Computed values

InGaAl2AsP2Sb (Pm) (3 + 3 superlattice) was studied in PET-MAD-S 1.6 (machine-learned potential), where its E_form equals -0.41 eV atom⁻¹.